Crystal & System & Functional & Remark & Most stable defect charge state with the Fermi energy at the valence-band maximum of InP [e] & Equilibrium charge state with E$_F$ at the conduction band edge of InP [e] \\
\hline
indium on the phosphorus site near the Al$_2$O$_3$/indium-terminated InP(001) interface & 7.8 Å into the InP from interface 2, the lower cation-terminated (001) face of InP against Al2O3, at a site bonded to 4 In & r²SCAN & one site in one model; shallow levels aren't counted & 2 & -1 \\